First-principles data

pristine Cu(111) compared to a-SiO2 with a surface OH density of 4.1 per nm², initial uptake of trihydrido(trimethylamine)aluminium with no inhibitor, precursor partial pressure 10 Pa | transition-state theory on r2SCAN+rVV10 (no better than guessing on published processes) (remark: this method missed its lab check on sticking probabilities; first steps on ideal surfaces, not a film's selectivity; one patch of a glass that a learned potential made; the slab has a lower form; this approach missed its lab check on selectivity; uptake on Cu(111) may be too high) | log10 of the uptake rate on Cu(111) over that on SiO2 (150 °C): 0.0 | log10 of the uptake rate on Cu(111) over that on SiO2 (250 °C): 0.0 | log10 of the uptake rate on Cu(111) over that on SiO2 (350 °C): 0.1